First-principles data

non-crystalline InGaZnO<sub>4</sub>, O atom (bonded to 1 In, 1 Ga and 1 Zn; 2.82 Å from the defect) at an O vacancy (charge 0; the missing O was bonded to 2 In and 1 Zn; nearest metals In at 1.8 Å, In at 1.8 Å, Zn at 2.9 Å, Zn at 3.4 Å and Ga at 3.6 Å) by HSE06 on r²SCAN geometries (remark: such values missed their lab check; a learned potential made the glass) → C_Q (e²qQ/h) of ¹⁷O 4.15 MHz